Computed values

Q: What does r²SCAN+rVV10//rev-vdW-DF2 give for the reaction CH2C(CH2)N* → CH2C(CH)N* + H* on Al-terminated θ-CuAl2(001) (remark: the same calculation in rev-vdW-DF2 missed its lab check; the surface itself rearranges)?
A: The E_a from the adsorbed reactant is 2.06 eV.

Task: estimate the rev-vdW-DF2 result for the CH3C(C)(CH3)NH2* fragmentation step giving CH3C(C)CH3* + NH2* on an Ru(0001) slab (remark: this method missed its lab check).
Answer: E_a from the adsorbed reactant 0.97 eV

Task: estimate the RPBE//rev-vdW-DF2 result for dissociation of surface-bound cyclo[C(CHCH2)CCCHCH] into cyclo[C(CHCH)CCCHCH]* and H* on NiSi2(111) terminated by Si.
Answer: E_a from the adsorbed reactant 1.11 eV

Q: What does rev-vdW-DF2 give for CH3C(O)O(a) → CH2C(O)O(a) + H(a) on the Ir(211) facet (remark: this method missed its lab check)?
A: The E_a from the adsorbed reactant is 1.41 eV.

Q: What does rev-vdW-DF2 give for the reaction cyclo[C(CHCH)CHCHCHCHCH]* → cyclo[C(CHCH)CCHCHCHCH]* + H* on Mo(321) (remark: this method missed its lab check)?
A: The E_a from the adsorbed reactant is 0.78 eV.

Q: What does rev-vdW-DF2 give for the reaction CH3N(CH2)CHCHN(CH2)CH3* → CH3N(CH2)CHCHN(CH2)CH2* + H* on Ni-terminated δ-Ni2Si(100) (axes b < a < c) (remark: this method missed its lab check)?
A: The E_a from the adsorbed reactant is 1.12 eV.

Q: What does r²SCAN+rVV10//rev-vdW-DF2 give for *C2H2 → *CHC + *H on the Al/Ni-terminated NiAl(110) facet (remark: the same calculation in rev-vdW-DF2 missed its lab check)?
A: The E_a from the adsorbed reactant is 1.49 eV and the energy of the activated complex relative to the reactant in the gas phase is -0.96 eV.

Q: What does rev-vdW-DF2 give for the fragmentation of surface-bound COH into surface-bound OH and a carbon adatom on the (001) face of beta-Mo2N terminated by molybdenum and nitrogen (remark: this method missed its lab check)?
A: The E_a from the adsorbed reactant is 0.07 eV.

Task: estimate the rev-vdW-DF2 result for the WSi2(112) surface reaction cyclo[CH2CH2CH2CH2CH2CH]* → cyclo[CH2CH2CH2CH2CHCH]* + H* (tetragonal crystal structure, silicon termination) (remark: this method missed its lab check).
Answer: E_a from the adsorbed reactant 1.71 eV

Q: What does rev-vdW-DF2 give for the reaction Ti(NH3)Cl4* → Ti(NH3)Cl3* + Cl* on N/Ti-terminated TiN(100) (remark: this method missed its lab check)?
A: The E_a from the adsorbed reactant is 0.98 eV.

Task: estimate the optB88-vdW//rev-vdW-DF2 result for the reaction SiCl2I* → SiClI* + Cl* on Si-terminated C49-TiSi2(021) (axes a < c < b) (remark: the same calculation in rev-vdW-DF2 missed its lab check; the surface itself rearranges; a bond is so stretched that an adsorbate may be little more than its pieces; the barrier may be far too high, as the path may not begin at the reactant's lowest pose).
Answer: E_a from the adsorbed reactant 0.58 eV

Task: estimate the optB88-vdW//rev-vdW-DF2 result for the dissociation of adsorbed COOH into adsorbed CO and OH on the Si-terminated Mo5Si3(110) surface (remark: the same calculation in rev-vdW-DF2 missed its lab check).
Answer: E_a from the adsorbed reactant 0.39 eV

Task: estimate the r²SCAN+rVV10//rev-vdW-DF2 result for *SiF2 → *SiF + *F on the Co/Si-terminated CoSi(100) facet (remark: the same calculation in rev-vdW-DF2 missed its lab check; the slab's lower magnetic state isn't used).
Answer: E_a from the adsorbed reactant 0.64 eV and energy of the activated complex relative to the reactant in the gas phase -1.90 eV

Task: estimate the r²SCAN+rVV10//rev-vdW-DF2 result for *AlCl2 → *AlCl + *Cl on the Al/Sc-terminated Al3Sc(111) facet (remark: the same calculation in rev-vdW-DF2 missed its lab check).
Answer: E_a from the adsorbed reactant 0.22 eV

Q: What does RPBE//rev-vdW-DF2 give for the reaction CHCHCHCHCHC* → CHCHCHC* + C2H2* on Al-terminated γ-TiAl(110)?
A: The E_a from the adsorbed reactant is 0.86 eV.

Task: estimate the rev-vdW-DF2 result for *CH3NH → *CH2NH + *H on the Al/Rh-terminated RhAl(110) facet (remark: this method missed its lab check).
Answer: E_a from the adsorbed reactant 0.77 eV

Q: What does r²SCAN+rVV10//rev-vdW-DF2 give for the reaction SiOCH(CH2N(CH3)2)(CH3)* → dmap* + Si* on Cu(111) (dmap: 1-dimethylamino-2-propoxide) (remark: the same calculation in rev-vdW-DF2 missed its lab check)?
A: The E_a from the adsorbed reactant is 1.16 eV.

Q: What does r²SCAN+rVV10//rev-vdW-DF2 give for the breakup of surface-bound Si3H8 into an adsorbed SiH3SiH2SiH2 fragment and one hydrogen adatom on the scandium/silicon-terminated (010) face of ScSi (c the shortest axis, b the longest) (remark: the same calculation in rev-vdW-DF2 missed its lab check; it probably has a faster way to split)?
A: The E_a from the adsorbed reactant is 0.13 eV and the energy of the activated complex relative to the reactant in the gas phase is -2.23 eV.

Task: estimate the RPBE//rev-vdW-DF2 result for the dissociation of star-shaped C4* into CCC* and C* on Rh(111) (star-C4: three bare carbon atoms around a fourth).
Answer: E_a from the adsorbed reactant 0.70 eV

Q: What does r²SCAN+rVV10//rev-vdW-DF2 give for the reaction COOH* → CO2* + H* on Co(0001) (remark: the same calculation in rev-vdW-DF2 missed its lab check)?
A: The E_a from the adsorbed reactant is 1.16 eV.

Task: estimate the RPBE//rev-vdW-DF2 result for the reaction Ni(Cp)* → Ni(cyclo[CCHCHCHCH])* + H* on Ni(111) (remark: the barrier may be too low, as DFT didn't follow the whole path).
Answer: E_a from the adsorbed reactant 1.38 eV

Task: estimate the r²SCAN+rVV10//rev-vdW-DF2 result for the reaction SiH2Cl2* → SiH2Cl* + Cl* on Si-terminated ZrSi2(021) (axes c < a < b) (remark: the same calculation in rev-vdW-DF2 missed its lab check; DFT didn't follow the whole path).
Answer: E_a from the adsorbed reactant 0.22 eV and energy of the activated complex relative to the reactant in the gas phase -0.24 eV

Task: estimate the rev-vdW-DF2 result for the reaction Si2* → 2 Si* on Ru/Si-terminated CsCl-type RuSi(110) (remark: this method missed its lab check).
Answer: E_a from the adsorbed reactant 0.79 eV

Q: What does rev-vdW-DF2 give for the reaction Al(C2H5)F* → Al(C2H5)* + F* on Al-terminated Al3Ta(110) (remark: this method missed its lab check; the top lies below the separated reactants or products)?
A: The E_a from the adsorbed reactant is 0.57 eV.

Task: estimate the r²SCAN+rVV10//rev-vdW-DF2 result for the reaction Al(N(CH3)2)2(EtCp)* → Al(N(CH3)2)2* + (EtCp)* on Al/Co-terminated CoAl(110) (remark: the same calculation in rev-vdW-DF2 missed its lab check; the energy of spin polarization is rev-vdW-DF2's; the slab's lower magnetic state isn't used).
Answer: E_a from the adsorbed reactant 0.53 eV and energy of the activated complex relative to the reactant in the gas phase -3.37 eV

Task: estimate the optB88-vdW//rev-vdW-DF2 result for ligand loss from adsorbed Al(CH3CH(CH2)CH3) yielding one Al adatom and adsorbed CH3CH(CH2)CH3 on Al-terminated RuAl(100) (remark: the same calculation in rev-vdW-DF2 missed its lab check).
Answer: E_a from the adsorbed reactant 0.05 eV

Q: What does optB88-vdW//rev-vdW-DF2 give for Ta(CH3O)2* → Ta(CH3O)* + CH3O* on the N-terminated ε-TaN(10-11) surface (remark: the same calculation in rev-vdW-DF2 missed its lab check)?
A: The E_a from the adsorbed reactant is 0.86 eV.

Q: What does RPBE//rev-vdW-DF2 give for the reaction CH2CC* → CH2* + C2* on Si-terminated hexagonal MoSi2(10-11) (remark: the surface itself rearranges; the barrier may be too low, as DFT didn't follow the whole path)?
A: The E_a from the adsorbed reactant is 1.15 eV.

Task: estimate the RPBE//rev-vdW-DF2 result for C2H6(a) → C2H5(a) + H(a) on the Pt(111) facet (remark: the reactant is unbound in this method, so this means little).
Answer: E_a from the adsorbed reactant 0.89 eV